Computed values

| Formula | Symmetry | System | Method | Remark | Result |
|---|---|---|---|---|---|
| YGa3 | Pm-3m | - | r2SCAN | doubtful | mean Fermi velocity 8.005 10⁵ m/s |
| NbIr | Pmma | - | r2SCAN | doubtful | mean Fermi velocity 4.361 10⁵ m/s |
| Ta2SiGe | Pmmm | - | PW91 | doubtful | mean Fermi velocity 7.050 10⁵ m/s |
| Pb2Cd | I4/mmm | - | PBE | - | mean Fermi velocity 10.50 10⁵ m/s |
| InBi | Pmmn | -1% biaxial strain in the (001) plane | RPBE+D3 | doubtful | mean Fermi velocity 10.19 10⁵ m/s |
| NiCu | P-6m2 | - | SCAN | - | mean Fermi velocity 3.700 10⁵ m/s |
| L11 PtCu | R-3m | - | PBEsol | - | mean Fermi velocity 7.157 10⁵ m/s |
| AuAg | Pm-3m | - | vdW-DF | doubtful | mean Fermi velocity 11.96 10⁵ m/s; energy relative to the CuPt type structure 6.31 meV/atom |